rhombohedral Li$_2$NbBiO$_6$ (R3) | SevenNet-l3i5 (machine-learned potential) | lowest zone-centre optic mode frequency (negative when imaginary): 106.7 cm^-1
tetragonal InGa$_3$Al$_2$N$_6$ (P$\bar{4}$m2), under biaxial strain of -2.25% in the (110) plane | PET-OMat-S (machine-learned potential) | lowest zone-centre optic mode frequency (negative when imaginary): 94.04 cm^-1
trigonal Cd$_2$AsCl (P3m1), pressurized to 6 GPa | PBE+D3(BJ) | lowest zone-centre optic mode frequency (negative when imaginary): -25.37 cm^-1
ZnSnSi2O7 (C2) | GGA-PBE | lowest zone-centre optic mode frequency (negative when imaginary): 21.57 cm^-1